First-principles data

r2SCAN run on monoclinic CaMgRh2O5 [P21/m] finished: ΔE_f = -1.9 eV per atom
r2SCAN+rVV10 run on triclinic Sn2WO7 [P1] finished: ΔE_f = -2.1 eV per atom
r2SCAN run on Ba2CuO2(BO3) [P21] finished: ΔE_f = -2.4 eV per atom
r2SCAN+rVV10 run on triclinic Zn4InP5 [P-1] finished: ΔE_f = -0.3 eV per atom
r2SCAN+rVV10 run on triclinic Rh(CO2)(CO3) [P-1] finished: ΔE_f = -1.2 eV per atom
r2SCAN run on cubic Mn3RuN [Pm-3m] finished: ΔE_f = -0.3 eV per atom
HSE06 run on BaCaRe2O6 [P42/nmc] finished: ΔE_f = -2.1 eV per atom
r2SCAN run on triclinic BaAg4O3 [P1] finished: ΔE_f = -0.9 eV per atom